Calculated properties

At the TASK level, a missing oxygen atom near the interface of o-HfO2(100) on a-Al2O3 (1.9 Å into the amorphous Al2O3 from interface 2, at a site bonded to 3 Al) (remark: one site in one model; not converged with the cell's size; a lower structure may be missing; the same calculation in HSE06 missed its lab check) shows a CTL (+2/0) relative to the o-HfO2 VBM of 3.24 eV.

According to TASK, an O vacancy with 2 La in place of 2 Hf beside it near the interface of orthorhombic HfO2(100) on amorphous SiO2 (0.3 Å into the orthorhombic HfO2 from interface 1) (remark: one site in one model; a metastable level in HSE06; involves a charge at which the stack's own anions bond to each other; the same calculation in HSE06 missed its lab check) has a CTL (+2/+1) relative to the o-HfO2 VBM of 0.49 eV.